Within HSE, AgBa4Cu3Sb4Sr4 (P-43m, #215) (remark: doubtful: it includes the strain energy of another functional's geometry) is found to have a ΔH_mix relative to BaSrAgSb (F-43m) and BaSrCuSb (F-43m) of 0.425 meV/atom.
Within PET-OMat-S (machine-learned potential), NbSiC2 (Pmn21) is found to have a formation enthalpy of 0.11 eV atom⁻¹.
Within mTASK, a two-dimensional crystal of ClCoF (P2_1/m, #11) (1 layer) is found to have a magnetization M of 1.00 μ_B/atom.
The (100) surface of Sc2Co2Zn (Immm) (9.8 Å film) was studied in vdW-DF2 (remark: doubtful: it includes the strain energy of another functional's geometry), where its surface energy per unit area equals 1.57 J/m^2.
Within SevenNet-l3i5 (machine-learned potential), FeNi8Pd6Pt (Cmmm, #65) is found to have a formation enthalpy of -0.02 eV atom⁻¹.
Within r²SCAN, Mo substituting for Ni in Ni3In (P63/mmc) (1 in 18) is found to have a density of states within about 0.4 eV of the Fermi energy of 0.906 states/eV per atom, a spin polarisation near the Fermi level of -17.54 %, a total spin magnetic moment of the cell of 2.797 Bohr magnetons and a largest on-site spin moment of 0.305 Bohr magnetons.
Ga4Ni3Sr3(11-20) (R3m, #160) (5.1 Å film) was studied in HSE, where its calculated band gap equals 0.00 eV.
RhRuSnY(110) (F-43m, #216) (4.6 Å film) was studied in LDA (remark: doubtful), where its density of states within about 0.2 eV of the Fermi energy equals 0.803 states/eV per atom.
The F_O defect in B2BaO6Pb (R-3, #148) (1 in 24) was studied in r²SCAN, where its substitution energy E_sub equals -0.70 eV.
The Au_Pd defect in InPd4Sr (F-43m, #216) (1 in 16) was studied in r2SCAN+rVV10, where its density of states within about 0.4 eV of the Fermi energy equals 0.398 states/eV per atom.
Within PET-OMat-S+D3(BJ) (machine-learned potential), the neutral V_Mn defect in H6MnNaRb2 (P-3m1, #164) (60-atom cell, from the pure elements) is found to have a defect formation energy of 1.79 eV.
Within rev-vdW-DF2, Ge3NiSr (I4mm, #107) (remark: doubtful: it includes the strain energy of another functional's geometry) is found to have a formation enthalpy of -0.52 eV atom⁻¹.
Cu2MgPd3(10-10) (P-3m1, #164) (14.7 Å film) was studied in r2SCAN+SOC, where its calculated band gap equals 0.00 eV.
Fe4Co3 (I4/mmm) was studied in PET-OMat-S (machine-learned potential), where its elastic tensor component C44 equals 120.5 GPa, its VRH Poisson's ratio equals 0.294, its longitudinal sound velocity vl (polycrystalline) equals 5.934 km/s, its polycrystalline transverse sound velocity equals 3.207 km/s and its elastic Debye temperature θD equals 472.1 K.
Within HSE, Os2Pd4Ru (C2/m, #12) is found to have a V/N of 14.3 Å^3/atom.
Within GGA-PBEsol, GeNi2Sr(11-20) (R-3m, #166) (8.2 Å film) is found to have a density of states within about 0.2 eV of the Fermi energy of 0.777 states/eV per atom.
Within GGA-PBEsol, ordered CdSe0.75S0.25 (Amm2, #38) is found to have a volumetric mass density of 5.181 g/cm³, a mean NN distance of 2.577 Å, a lattice parameter a of 4.284 Å, a b lattice parameter of 10.45 Å, a cell length c of 10.29 Å and an average distance d_avg from Se to the 4 nearest atoms of 2.636 Å.
Within r2SCAN+rVV10, Br5Cs2Ni(100) (I4mm, #107) (7.5 Å film) is found to have a magnetization M of 0.12 μ_B/atom.
Within BEEF-vdW, the W_Cr defect in As2CaCrNi (I-4m2, #119) (1 in 5) (remark: doubtful: it includes the strain energy of another functional's geometry) is found to have a substitution energy E_sub of 0.88 eV.
Within PET-OMat-S (machine-learned potential), AsCdCs2H (P2_1/m, #11) (remark: without LO-TO splitting) is found to have a highest phonon wavenumber at q = 0 (without LO–TO splitting) of 1092 cm⁻¹.
Within PET-MAD-S 1.6 (machine-learned potential), Ga4NbTiV4 (P4/m, #83) is found to have a G_VRH of 90.20 GPa, a Hill-averaged Young's modulus of 225.6 GPa, a max. Γ phonon freq. (computed cell) of 341.0 cm⁻¹, a ΔH_mix relative to V2NbGa2 (P4/mbm) and V2TiGa2 (P4/mbm) of -8.207 meV/atom, a VRH Poisson's ratio of 0.251 and a longitudinal sound velocity vl (polycrystalline) of 6.211 km/s.
A neutral Ga vacancy (site 2 of 5) in InGa5P6 (Pm) (24-atom cell) was studied in vdW-DF-C09 (remark: doubtful), where its total spin magnetic moment of the cell equals 0.462 Bohr magnetons and its largest on-site spin moment equals 0.127 Bohr magnetons.
Within GGA-PBEsol, the Ni_Pt defect in PtTa (P4/nmm, #129) (1 in 16) is found to have a density of states within about 0.4 eV of the Fermi energy of 0.508 states/eV per atom.
Ni7Ti6 (R-3m, #166) was studied in PET-OMat-S (machine-learned potential) (remark: without LO-TO splitting), where its highest phonon wavenumber at q = 0 (without LO–TO splitting) equals 364 cm⁻¹.